Computed values

HSE06 predicts that N-decorated O vacancy near the interface of amorphous SiO2 on amorphous InGaZnO4 (interface model 2) (0.5 Å into the amorphous SiO2 from interface 2) (remark: one site in one model; includes a wider rearrangement of the stack; the passivant doesn't stay bonded at the defect; an unsure charge correction; not checked against measurements) has an energy released on binding a free N atom, with the Fermi level at the valence-band maximum of amorphous InGaZnO4 of 6.37 eV.